DFT results

gas-phase reaction [YH3]2 → 2 YH3 by ωB97M(2)//PBE0-D3(BJ) (remark: not checked against measurements) -> Δ_dissH(298 K) 282.4 kJ mol⁻¹
4H-SiC, zinc incorporated on the silicon sublattice (Zn_Si), 4H polytype, charge 0, spin 1, on the hexagonal site of Si, about Cs symmetry by DD-PBE0 on HSE06 geometries (remark: such values missed their lab check; not corrected for spin contamination; values under 150 MHz may be the supercell's) -> axial ZFS DSS from the spin-spin interaction alone 1796 MHz, magnitude of the transverse zero-field splitting from dipolar spin-spin coupling alone 16 MHz
gaseous Sc(iPr)Cl2 by PBE0-D3(BJ) -> permanent electric dipole moment 3.30 D, E_HOMO -6.83 eV, calculated E_gap (HOMO-LUMO) 4.73 eV, zero-point vibrational correction 245.1 kJ mol⁻¹, standard-state entropy at 298 K 416 J/(mol K), harmonic wavenumber of the strongest infrared band 463 1/cm
Ru(0001), with a quarter layer of O in hcp hollows (2×2), surface O atom (bonded to Ru, and to 2 Si of the adsorbate; 1.0 Å above the adsorbate-free surface's top heavy atom) beside reacted trisilylamine (split into H4NSi3 (on O and Ru) and 5 × H (on Ru)), coverage 0.99 per nm² by PBEsol ΔSCF on r2SCAN+rVV10 geometries (remark: its lab check passed, but had no case like this; other products may be lower) -> O 1s BE (vs. EF, one-point calibration to experiment) 531.33 eV
dissociative (e,2e) ionization of gas-phase Al(OH)3 to OH⁺ and neutral Al(OH)2 by CCSD(T)//ωB97X-D3(BJ) (remark: not checked against measurements) -> thermochemical onset at 0 K 18.49 eV
Si(001)-(2×1) slab with the remaining surface sites passivated by hydrogen, gain peak (mostly the C-H stretch of CH bonded to C and Si) in the infrared difference spectrum (after less before, reacting groups only, field normal to the surface, 20 cm-1 line width) of the step C2H2(g) → C2H2* (at the two atoms of one dimer (bare Si and bare Si)), 2.4 nm² cell by r2SCAN+rVV10 (remark: the product may have lower forms) -> harmonic frequency 3110 1/cm
a-In–Ga–Zn–O with cation ratio In:Ga:Zn = 1:1:2, Zn atom (bonded to 4 O; 3.82 Å from the defect) at an O vacancy holding one H (charge +1; as H on metal; the missing O was bonded to 1 In and 3 Zn; nearest metals Zn at 1.8 Å, In at 2.1 Å, Zn at 2.3 Å, Zn at 2.5 Å and Zn at 3.6 Å) by HSE06 on r2SCAN geometries (remark: such values missed their lab check; a learned potential made the glass) -> ⁶⁷Zn C_Q 26.3 MHz
hydroxylated α-Al2O3(0001), with 15.3 bridging OH per nm², band of the O-H stretch of hydrogen-bonded OH bonded to two Al (one mode per cell) at the reacting site before the step O-H* + Hf(OMe)4 → O-Hf(OMe)3* + MeOH, 1.4 nm² cell by DFT (PBEsol) (remark: such values missed their lab check in r2SCAN+rVV10) -> harmonic frequency 3403 1/cm
2-atom cobalt cluster supported on monolayer PtSe2 in the 1T phase, lowest flat-lying form by r2SCAN+rVV10 -> minimum intra-cluster Co-Co bond length 2.38 Å, shortest distance to a surface Se atom 2.36 Å, Σq_Bader over the cluster atoms 0.82 e, cluster net spin magnetic moment from Hirshfeld analysis 3.8 μB, adhesion energy relative to the free cluster frozen in its supported geometry (positive = bound) 2.99 eV
polar orthorhombic (Pca2_1) Hf0.5Zr0.5O2, W on 6.25% of cation sites, compensating cation vacancies on 3.12% of cation sites, stress-free, one quasi-random Zr15Hf14W2O64 cell, uniform polarization reversal through the tetragonal structure by DFT (r2SCAN) (remark: the same calculation in r2SCAN+rVV10 missed its lab check; the tetragonal structure is distorted; real films switch at far lower fields) -> homogeneous-switching coercive field from the path's steepest slope, forward 9.3 MV/cm, intrinsic switching field from the maximum slope of the energy path, backward 10.1 MV/cm
H transfer to the surface, SiH2OC(CH3)(CHC(CH3)(O))* → SiHOC(CH3)(CHC(CH3)(O))* + H*, on Mo(110) by optB88-vdW//rev-vdW-DF2 (remark: not checked against measurements) -> ΔE_rxn (species adsorbed separately) -0.22 eV
(111) surface of aluminum carrying 0.9 H per nm² on the terrace, etch step *AlH2 + *H → AlH3(g) (the Al is an adatom, and takes H from the terrace), 1.10 nm² cell by rev-vdW-DF2//r2SCAN+rVV10 (remark: not checked against measurements) -> E_rxn to the isolated products 0.81 eV, ΔE_rxn before desorption of the products -0.52 eV, energy of the desorbed gaseous product relative to its adsorbed state 1.32 eV
amorphous phosphosilicate with a 1:8 phosphorus-to-silicon atom ratio (represented by Si32P4O74), reaction Si-O + H2O → Si-OH + H-O of one molecule with one Si-O bond, at one 1.62 Å bond picked for a low transition state, with the attacked Si bonded to 4 O, and the leaving O to 2 Si at an angle of 132° to the bond by transition-state theory on r2SCAN+rVV10 (remark: not checked against measurements; the glass is a bond-switching model; may be several orders of magnitude too high; no tunnelling or back reaction) -> log10 of the reaction rate constant k in s⁻¹ at 25 °C, starting from the molecular precursor state beside the bond 0.9, log₁₀ of the pseudo-first-order rate constant per bond in s⁻¹, in equilibrium with gas at 1 bar and 25 °C 0.8
bare (10-10)-oriented GaN substrate, etch step *Ga + *NH2 + HF(g) → *Ga-F + NH3(g) (HF turning NH2 into NH3; once the site has reacted with 2 HF), 0.99 nm² cell by rev-vdW-DF2//r2SCAN+rVV10 (remark: not checked against measurements) -> energy barrier from the adsorbed reactants to the transition state 1.60 eV, E(TS) − E(separated reactants) 0.75 eV, E(TS) − E(adsorbed products) 0.82 eV
HCl on amorphous Si3N4 bearing NH2 and NH at 4.3 and 4.3 per nm², respectively, coverage 0.86 per nm², reacted: split into Cl (unbound) and H (on N), 1 Cl-H bond opened by HSE06-D3//r2SCAN+rVV10 (remark: not checked against measurements; one small patch, and a learned potential made the glass; the surface is metastable, as it has a lower form; other products may be lower) -> reactive adsorption energy relative to the gas-phase molecule (negative = exothermic) -1.49 eV
wurtzite Al0.83Sc0.17N with Lu on 16.7% of the cation sites, stress-free, one quasi-random Al32Sc8Lu8N48 cell by r2SCAN+rVV10 -> mean Born effective charge of N, ⊥ c -2.73 e, mean c-axis Born effective charge of N -2.89 e
HfZrO4 (#7), vacancy-silicon pair (V_O–Si_Hf), polar orthorhombic phase, Hf and Zr in alternate (001) planes, charge -2, on the O site with 2 Hf at 2.04 to 2.13 Å and 1 Zr at 2.17 Å, atom: O with 1 Si at 1.74 Å, 1 Hf at 2.08 Å and 1 Zr at 2.37 Å, 1.7 Å from the defect by DFT (r2SCAN) -> net Bader charge on O in the ground state -1.51 e, Δq_Bader(O) relative to the pristine bulk -0.19 e
fluorinated silica glass (SiOF) at 7 at.% F (simulated as Si36F8O68), reaction Si-O + H2 → Si-H + H-O of one molecule with one Si-O bond, at one 1.62 Å bond picked for a low transition state, with the attacked Si bonded to 1 F and 3 O, and the leaving O to 2 Si at an angle of 122° to the bond by PBE0-D3(BJ) on r2SCAN+rVV10 geometries (remark: barely checked against measurements; the glass is a bond-switching model; probably about 0.2 eV too low, to judge by coupled cluster on molecules) -> energy of the activated complex relative to the free gas and the bare glass 2.22 eV, activation energy relative to the molecule's lowest-energy state next to the bond 2.31 eV
vacancy-compensated Ca-doped Pca2₁ HfO2, Ca on 3.12% of cation sites and vacancies on 1.56% of O sites, (001) film at -2% biaxial strain, one quasi-random Hf31CaO63 cell by r2SCAN+rVV10 -> effective coordination number of Ca 5.9, average bond distance of Ca to its bonded neighbors 2.271 Å, effective coordination number of Hf 6.7, average bond distance of Hf to its bonded neighbors 2.112 Å, effective coordination number of O 3.4, average bond distance of O to its bonded neighbors 2.113 Å
gaseous In(SiCl3)Cl2, name: dichloro(trichlorosilyl)indium by r2SCAN-D4//ωB97X-D3(BJ) (remark: not checked against measurements) -> vertical ionization potential 9.87 eV, adiabatic ionisation energy 9.32 eV, electron affinity at the fixed neutral geometry 1.18 eV, EA_adiab 2.49 eV, vertical electron detachment energy of the anion 3.39 eV
InGaZnO4 (#10), nitrogen incorporated on the oxygen sublattice (N_O), Ga and Zn ordered in rows, charge +1, spin 1, on the O site with 2 Ga and 2 Zn at a mean 1.99 Å, about Cs symmetry, nucleus: N with 1 Ga at 1.95 Å and 2 Zn at 2.04 to 2.05 Å, part of the defect and with the most spin by hybrid DFT (HSE06) (remark: this charge is never the stable one) -> ¹⁴N principal hyperfine coupling constant (smallest in magnitude) -19.3 MHz, nitrogen-14 hyperfine interaction tensor eigenvalue with the middle absolute value 29.2 MHz, largest-magnitude principal value of the ¹⁴N hyperfine tensor 43.4 MHz, core polarisation term of the ¹⁴N isotropic HFCC -37.7 MHz
clean Ru(0001) vs. methylated amorphous SiO2 as a proxy for SiOCH, with Si-CH3 and OH densities of 2.8 and 1.4 nm⁻², initial uptake of tricarbonyl(trimethylenemethane)ruthenium after the inhibitor acetic acid (100 Pa; a layer with a one-molecule gap in each cell wherever it stays, which leaves SiOCH with none), precursor at 10 Pa by transition-state theory on optB88-vdW//r2SCAN+rVV10 (no better than guessing on published processes) (remark: r2SCAN+rVV10 missed its lab check on sticking probabilities; first steps on ideal surfaces, not a film's selectivity; one patch of a glass that a learned potential made; the slab may have a lower form; this approach missed its lab check on selectivity; uptake on Ru(0001) is rough; uptake on SiOCH may be too low) -> base-10 logarithm of the uptake rate on Ru(0001) relative to SiOCH at 150 °C -17.2
amorphous SiO2 with 4.1 OH/nm², reaction O-H* + MoOF4 → O-MoOF3* + HF at a full inhibitor layer of bis(dimethylamino)dimethylsilane (bound by SiMe2(NMe2)2 + H* → SiC4H12N* + C2H7N; 2.1 per nm²), less one molecule per cell,, 1.45 nm² cell, gas at 10 Pa by transition-state theory on HSE06-D3(BJ)//r2SCAN+rVV10 (remark: not checked against measurements; one patch of a glass that a learned potential made; the reference layer relaxed to a lower form; the slab has a lower form; with estimated vibrations) -> log10 of the site-normalised net rate (s⁻¹) at 250 °C, parallel reactions not considered -1.2, log10 of the site-normalised net rate (s⁻¹) at 400 °C, parallel reactions not considered -1.0, log10 of the site-normalised net rate (s⁻¹) at 550 °C, parallel reactions not considered -0.9
LuNiPb (P-62m), r2SCAN structure by LAK -> Sharvin conductance per unit area through the (0001) plane 0.518 ×10¹⁵ S/m², Sharvin conductance per unit area through the (10-10) plane 0.159 ×10¹⁵ S/m², Sharvin conductance per unit area through the (11-20) plane 0.155 ×10¹⁵ S/m², Sharvin conductance per unit area through the (10-11) plane 0.467 ×10¹⁵ S/m²